Computed values

Ag (Fm-3m), -1.5% biaxial strain in the (110) plane by MS-B86bl (remark: doubtful) => strain energy per atom 3.726 meV/atom